First-principles data

## C18H16O4S2 (P21/c)
LDA results
conduction-band effective mass: 8.01 m0

## Cu2 Ge4 La3 (C2/m), -1.2% uniaxial strain along [100]
r²SCAN results
distance from lanthanum to the furthest atom in its first coordination sphere: 3.327 Å
mean lateral strain ε_lat: 0.259 %

## Ni8 Zn1 (I4/mmm), -1% uniaxial strain along [110]
PBEsol+DMFT results
calculated E_g: 0.00 eV

## ordered Ga0.5Al0.5Te0.125Se0.875 (P3m1)
PET-MAD-S 1.6+D3(BJ) (machine-learned potential) results
E_f: -0.71 eV per atom